First-principles data

Mn$_2$Fe$_3$Ni$_3$ [R$\bar{3}$m, no. 166] by MEAM (force field) → C$_{44}$ 45.80 GPa, Poisson's ratio (Voigt–Reuss–Hill average) 0.345, longitudinal acoustic velocity (polycrystalline average) 5.526 km/s, polycrystalline transverse sound velocity 2.687 km/s, Debye temperature (elastic) 396.2 K
InAlPAs [P3m1] by PET-MAD-S 1.6+D3(BJ) (machine-learned potential) → C$_{44}$ 27.37 GPa, Poisson's ratio (Voigt–Reuss–Hill average) 0.291, H$_V$ (empirical estimate) 5.004 GPa, longitudinal acoustic velocity (polycrystalline average) 5.118 km/s, polycrystalline transverse sound velocity 2.777 km/s, Debye temperature (elastic) 320.1 K
Ga$_4$NPAs$_2$ [P$\bar{4}$m2, no. 115] by GFN1-xTB (tight binding) → C$_{44}$ 39.83 GPa, Poisson's ratio (Voigt–Reuss–Hill average) 0.286, H$_V$ (empirical estimate) 5.065 GPa, longitudinal acoustic velocity (polycrystalline average) 4.816 km/s, polycrystalline transverse sound velocity 2.637 km/s, Debye temperature (elastic) 320.5 K
In4NPSb2 [P3m1] by PET-MAD-S 1.6 (machine-learned potential) → C$_{44}$ 19.90 GPa, Poisson's ratio (Voigt–Reuss–Hill average) 0.341, longitudinal acoustic velocity (polycrystalline average) 3.828 km/s, polycrystalline transverse sound velocity 1.883 km/s, Debye temperature (elastic) 209.5 K
Pt6PbAl [P4/mmm] by PET-OMat-S (machine-learned potential) → C$_{44}$ 61.14 GPa, Poisson's ratio (Voigt–Reuss–Hill average) 0.371, longitudinal acoustic velocity (polycrystalline average) 3.759 km/s, polycrystalline transverse sound velocity 1.700 km/s, Debye temperature (elastic) 224.9 K
Hf$_2$FeIr$_2$CoGa$_2$ [P$\bar{4}$m2, no. 115] by MACE-MPA-0 (machine-learned potential) → C$_{44}$ 103.1 GPa, Poisson's ratio (Voigt–Reuss–Hill average) 0.344, longitudinal acoustic velocity (polycrystalline average) 4.539 km/s, polycrystalline transverse sound velocity 2.215 km/s, Debye temperature (elastic) 301.3 K
AuCd$_5$Ga$_4$ [R$\bar{3}$m, no. 166] by PET-MAD-S 1.6 (machine-learned potential) → C$_{44}$ 9.64 GPa, Poisson's ratio (Voigt–Reuss–Hill average) 0.433, longitudinal acoustic velocity (polycrystalline average) 2.842 km/s, polycrystalline transverse sound velocity 0.975 km/s, Debye temperature (elastic) 122.0 K
WPtNi$_6$ [P4/mmm, no. 123] by PET-OMat-S (machine-learned potential) → C$_{44}$ 118.8 GPa, Poisson's ratio (Voigt–Reuss–Hill average) 0.317, longitudinal acoustic velocity (polycrystalline average) 5.138 km/s, polycrystalline transverse sound velocity 2.658 km/s, Debye temperature (elastic) 386.9 K